First-principles data

NaCl-type AgF was studied in r2SCANh, where its highest phonon at Γ with LO-TO splitting equals 304 cm⁻¹ and its LO phonon at Γ equals 304 cm⁻¹. When it is measured, the zone-centre LO phonon is 9.6 THz (NaCl structure).